Computed values

- GaB3As2BiSb in Cm, #8: r2SCAN meta-GGA (remark: without LO-TO splitting) ω_max(Γ) 626 cm^-1
- GaInTi6 in P-6m2, #187: MACE-MPA-0 (machine-learned potential) second-order elastic constant C44 51.65 GPa, ν_VRH 0.417, speed of sound (longitudinal, polycrystalline) 5.099 km/s, S-wave velocity of the polycrystalline material 1.926 km/s, Debye temperature from elastic wave velocities 251.7 K
- WHf2 in C2/m, #12: r2SCAN meta-GGA DOS near E_F (about ±0.2 eV) 1.172 states/eV per atom, isotropic shear modulus μ (Hill approximation) 61.06 GPa, isotropic Young's modulus in the Voigt–Reuss–Hill (VRH) scheme 159.9 GPa, ν_VRH 0.310, speed of sound (longitudinal, polycrystalline) 3.831 km/s, S-wave velocity of the polycrystalline material 2.012 km/s
- ZrHfAlC in P-3m1: MACE-MPA-0 (machine-learned potential) bulk modulus B_0 137 GPa
- In2CdZr in P4/mmm, #123: DFT (PBEsol) (remark: doubtful) average band velocity magnitude at E_F 6.962 10⁵ m/s
- BaPd2Sn2 in C2/m: HSE06 hybrid DFT E_form -0.8 eV/atom
- In7PAs6 in R3m, #160: GFN1-xTB (tight binding) mean atomic volume 28 Å³ per atom
- MgCaGe in P4/nmm, #129: r2SCAN meta-GGA lattice constant a 4.400 Å, unit-cell parameter c 7.311 Å, theoretical density 3.215 g/cm³, nearest-neighbor distance averaged over all atoms 2.881 Å
- Na2ZrCl6 in R-3: HISS+SOC calculated E_gap 5.7 eV
- HgZnSn2As4 in I-4: DFT (PBEsol) min. optical phonon freq. at Γ (imag. as negative) 37.40 cm^-1
- Zn2HgBeMg2TeS5 in P1, #1: r2SCAN meta-GGA mean interatomic distance between sulfur and its 4 nearest neighbouring atoms 2.403 Å
- hcp potassium in P63/mmc, #194: vdW-DF-cx DOS near E_F (about ±0.2 eV) 0.659 states/eV per atom, average band velocity magnitude at E_F 8.414 10⁵ m/s